Computed values

r2SCAN gives RbNb4O5F (space group P4/mmm) a V/N of 13.4 Å³/atom.
PBE predicts that α″-Fe8N has a minimum plasma frequency over all directions of 3.42 eV, a plasma frequency maximized over polarization directions of 3.92 eV, a Fermi velocity (RMS average) of 2.90 10⁵ m/s, a ρλ figure of merit of 12.0 10⁻¹⁶ Ω m², a ρλ along the best axis of 10.3 10⁻¹⁶ Ω m² and a ρ_0λ along the worst transport axis of 13.1 10⁻¹⁶ Ω m².
PBEsol gives Li2ZnTeSe (space group R3m) an electron–phonon contribution to dE_g/dT near 300 K (lattice held fixed) of -0.451 meV/K, an electronic part of the relative permittivity from the PBEsol functional of 6.5, a static dielectric constant (PBEsol) of 10.0 and a PBEsol mean polar optical phonon energy of 34 meV.
r²SCAN+rVV10, for the best-conducting or the mean polarisation predicts that BaCdSbP (space group P4/nmm) has an energy of the first plasmon for the polarisation of highest conductivity or averaged over polarisations of 12.34 eV.
isotropic Eliashberg theory in PBEsol gives Pd2YCa (space group Fm-3m, No. 225) an isotropic Eliashberg T_c of 0.0 K.
r²SCAN+rVV10 gives NASICON-type silver zirconium phosphate a computed energy band gap of 4.34 eV.
r2SCAN predicts that InRhRuTi (space group R-3m, No. 166) has a ρ of 9.91 g/cc, a cohesive energy (E_coh) of 5.37 eV atom⁻¹ and an electronic DOS g(E_F) of 0.125 per eV per atom.
HSE06 predicts that Rb2(N3)Br (space group P4/mbm) has a computed energy band gap of 5.23 eV.
phonons alone in PBEsol, at 300 K predicts that ZrScB2C (space group R3m, No. 160) has an electron mean free path at room temperature of 9.8 nm.
r2SCAN gives Ti2InNaO2 (space group P-6m2, No. 187) a ΔH_f of -1.81 eV atom⁻¹.
r2SCAN predicts that HfO2 (space group C2/m) has a computed energy band gap of 5.48 eV. As measured, HfO2 (phase not stated) has a band gap of 6.0 eV (gate dielectric).
r2SCAN predicts that NiAs-type SnPt has a spectral bandwidth of optical hyperbolicity of 0.37 eV, a chroma in the L*a*b* color space of 3, a L* of 80, a color coordinate a* of 3, a CIELAB b* of -1 and a lowest plasma energy E_p over electric-field directions of 5.89 eV.